First-principles data

* (101) α-cristobalite SiO$_{2}$ bearing 4.9 OCH$_{3}$ groups per nm², etch step (*O)3Si(OCH3) + HF(g) + HF(g) → (*O)3SiF + CH3OH(g) + HF(g) (HF replacing OCH3, with a second HF as the proton's relay), 1.63 nm² cell: transition-state theory on HSE06-D3(BJ)//r2SCAN+rVV10 with a CCSD(T) cluster correction (remark: r2SCAN+rVV10 missed its lab check on barriers) decadic logarithm of the barrier-crossing rate constant in s⁻¹ from the adsorbed state at 25 °C -7.9, decadic logarithm of the barrier-crossing rate constant in s⁻¹ from the adsorbed state at 250 °C 0.0, decadic logarithm of the barrier-crossing rate constant in s⁻¹ from the adsorbed state at 600 °C 4.1